{"formula": "Sc3CAs", "sg": "Cmcm", "xc": "HSE06", "average DOS within approximately ±0.2 eV of the Fermi level [states/eV per atom]": 0.466}
{"formula": "Ni7Co", "sg": "Fm-3m", "case": "biaxially strained by -1% in the (001) plane", "xc": "MVS", "average DOS within approximately ±0.2 eV of the Fermi level [states/eV per atom]": 1.383, "spin polarization near the Fermi level [%]": -83.56, "largest local magnetic moment (spin contribution) [Bohr magnetons]": 1.940}
{"formula": "Ga2SSe2", "sg": "P-3m1", "case": "constrained to the Sb2SSe2 lattice", "xc": "LDA", "average DOS within approximately ±0.2 eV of the Fermi level [states/eV per atom]": 0.390}
{"formula": "Ga2Se2Te", "sg": "R3m", "case": "on the lattice of Sb2Se2Te", "xc": "r2SCAN", "average DOS within approximately ±0.2 eV of the Fermi level [states/eV per atom]": 0.337}
{"formula": "CuNiPtSc", "sg": "Pmmm", "xc": "HSE12s", "average DOS within approximately ±0.2 eV of the Fermi level [states/eV per atom]": 0.183}
{"formula": "SnSiTe3", "sg": "P-31m", "case": "-1.5% biaxial strain in the (0001) plane", "xc": "optB88-vdW", "average DOS within approximately ±0.2 eV of the Fermi level [states/eV per atom]": 0.398}
{"formula": "Mo2Ta3Nb4", "sg": "P-3m1", "case": "P = 2 GPa", "xc": "r²SCAN+SOC", "remark": "doubtful", "average DOS within approximately ±0.2 eV of the Fermi level [states/eV per atom]": 0.993}
{"formula": "Ru8W", "sg": "I4/mmm", "case": "+3% [001]/[110] shear strain", "xc": "PBEsol", "average DOS within approximately ±0.2 eV of the Fermi level [states/eV per atom]": 1.069, "ΔE vs. the undeformed cell [meV atom⁻¹]": 9.375, "σ_shear [GPa]": 7.331}
{"formula": "TaRu", "sg": "Cmcm", "xc": "PBEsol", "average DOS within approximately ±0.2 eV of the Fermi level [states/eV per atom]": 0.648, "Fermi-surface average of vF [10⁵ m/s]": 4.107}
{"formula": "Cu7Nb", "sg": "Fm-3m", "xc": "PBEsol", "average DOS within approximately ±0.2 eV of the Fermi level [states/eV per atom]": 0.676, "spin polarization near the Fermi level [%]": 22.51, "Hill shear modulus [GPa]": 58.33, "VRH-averaged elastic modulus E [GPa]": 156.0, "elastic stiffness coefficient c11 [GPa]": 202.0, "elastic stiffness coefficient c12 [GPa]": 138.9}
{"formula": "MoVS2Se2", "sg": "R3m", "xc": "BEEF-vdW", "average DOS within approximately ±0.2 eV of the Fermi level [states/eV per atom]": 0.235, "spin polarization near the Fermi level [%]": -64.75, "largest local magnetic moment (spin contribution) [Bohr magnetons]": 0.826}
{"formula": "Ni2Te", "sg": "Cmcm", "case": "constrained to the Ni2Se lattice", "xc": "rVV10", "average DOS within approximately ±0.2 eV of the Fermi level [states/eV per atom]": 1.054}
{"formula": "SnTa8", "sg": "I4/mmm", "xc": "r²SCAN+rVV10", "average DOS within approximately ±0.2 eV of the Fermi level [states/eV per atom]": 0.953}
{"formula": "Mn6PtAl", "sg": "Pm-3", "xc": "r²SCAN+rVV10", "average DOS within approximately ±0.2 eV of the Fermi level [states/eV per atom]": 0.570, "spin polarization near the Fermi level [%]": -36.28, "largest local magnetic moment (spin contribution) [Bohr magnetons]": 3.753}
{"formula": "V2NbMoC3", "sg": "R3m", "xc": "MS-PBEl", "average DOS within approximately ±0.2 eV of the Fermi level [states/eV per atom]": 0.565}
{"formula": "beta-MoGe2", "sg": "I4/mmm", "case": "+3% uniaxial strain along [100]", "xc": "vdW-DF-cx", "average DOS within approximately ±0.2 eV of the Fermi level [states/eV per atom]": 0.256, "Fermi-surface average of vF [10⁵ m/s]": 3.806, "ΔE vs. the undeformed cell [meV atom⁻¹]": 10.97, "uniaxial stress (+ tensile, − compressive) [GPa]": 7.678}
{"formula": "Hf3Te2", "sg": "I4/mmm", "case": "ε_[100] = +0.75%, uniaxial", "xc": "optB88-vdW", "average DOS within approximately ±0.2 eV of the Fermi level [states/eV per atom]": 0.466}
{"formula": "Sn2Ti3Zr3Si", "sg": "P-62m", "xc": "LDA", "average DOS within approximately ±0.2 eV of the Fermi level [states/eV per atom]": 0.566}
{"formula": "SnTi2Te3Se3", "sg": "P3m1", "case": "on the lattice of SnPd2Te3Se3", "xc": "LDA", "average DOS within approximately ±0.2 eV of the Fermi level [states/eV per atom]": 0.738}
{"formula": "InPd4Co", "sg": "Cmmm", "case": "constrained to the AuPd4In lattice", "xc": "r²SCAN+rVV10", "average DOS within approximately ±0.2 eV of the Fermi level [states/eV per atom]": 0.381, "spin polarization near the Fermi level [%]": -13.22, "largest local magnetic moment (spin contribution) [Bohr magnetons]": 2.266}
{"formula": "Ir4FeSi2", "sg": "R-3m", "xc": "BLYP", "average DOS within approximately ±0.2 eV of the Fermi level [states/eV per atom]": 0.461, "spin polarization near the Fermi level [%]": -25.43, "largest local magnetic moment (spin contribution) [Bohr magnetons]": 2.905}
{"formula": "Li2Al", "sg": "Cmcm", "xc": "LDA+SOC", "average DOS within approximately ±0.2 eV of the Fermi level [states/eV per atom]": 0.380}
{"formula": "Ti", "sg": "Pm-3n", "xc": "AM05", "average DOS within approximately ±0.2 eV of the Fermi level [states/eV per atom]": 2.427, "spin polarization near the Fermi level [%]": -14.19, "largest local magnetic moment (spin contribution) [Bohr magnetons]": 0.299}
{"formula": "In2Pd4LuMg", "sg": "R-3m", "case": "ε_[0001] = +1.5%, uniaxial", "xc": "v2-sregTM", "average DOS within approximately ±0.2 eV of the Fermi level [states/eV per atom]": 0.375}
{"formula": "W4MoN5", "sg": "P-6m2", "case": "-0.5% biaxial strain in the (11-20) plane", "xc": "r2SCAN", "average DOS within approximately ±0.2 eV of the Fermi level [states/eV per atom]": 0.519, "ΔE vs. the undeformed cell [meV atom⁻¹]": 1.416, "mean biaxial stress (tension positive) [GPa]": -4.139}
{"formula": "WInOCl4", "sg": "C2/m", "xc": "LDA", "remark": "doubtful: the average over energy may be far from the value at the Fermi level itself, and can even change the other way", "average DOS within approximately ±0.2 eV of the Fermi level [states/eV per atom]": 0.655}
{"formula": "ZrLu3As4", "sg": "Cmmm", "xc": "PBEsol+SOC", "average DOS within approximately ±0.2 eV of the Fermi level [states/eV per atom]": 0.246}
{"formula": "Sr2PtAl", "sg": "R3m", "xc": "r2SCAN", "average DOS within approximately ±0.2 eV of the Fermi level [states/eV per atom]": 0.771, "Fermi-surface average of vF [10⁵ m/s]": 4.500}
{"formula": "TiRu2HfN2", "sg": "Pm", "case": "constrained to the HfZr2TiN2 lattice", "xc": "WC", "average DOS within approximately ±0.2 eV of the Fermi level [states/eV per atom]": 0.371}
{"formula": "GaNi5As", "sg": "P4/mmm", "case": "constrained to the Ni5MgAs lattice", "xc": "LAK", "average DOS within approximately ±0.2 eV of the Fermi level [states/eV per atom]": 0.277}
{"formula": "Bi2LuLa", "sg": "P4/mmm", "xc": "PBEsol", "average DOS within approximately ±0.2 eV of the Fermi level [states/eV per atom]": 0.143, "Hill shear modulus [GPa]": 30.87, "VRH-averaged elastic modulus E [GPa]": 78.21, "elastic stiffness coefficient c11 [GPa]": 95.70, "elastic stiffness coefficient c12 [GPa]": 58.37, "elastic stiffness coefficient c13 [GPa]": 13.37}
{"formula": "MoV2Ti", "sg": "Fm-3m", "xc": "MS0", "average DOS within approximately ±0.2 eV of the Fermi level [states/eV per atom]": 1.808, "Fermi-surface average of vF [10⁵ m/s]": 3.540}